Computed values

[PBEsol] TiSi2 (titanium disilicide) (space group Cmcm, orthorhombic), randomly located silicon vacancy defects (V_Si), concentration 5% on the silicon sublattice, 3.0 per 100 sites overall: typical Ti–Ti nearest-neighbor distance = 3.22 angstrom, typical separation of Ti from its nearest Si neighbour = 2.55 angstrom, typical Si–Si nearest-neighbor distance = 2.44 angstrom
[PBEsol] Al3Ti (space group I4/mmm), randomly placed Ti atoms on Al sites, D022 structure, 6.2 per 100 lattice sites, or 8% of the Al sites: typical Ti–Ti nearest-neighbor distance = 2.82 angstrom, typical separation of Ti from its nearest Al neighbour = 2.70 angstrom, typical Al–Al nearest-neighbor distance = 2.72 angstrom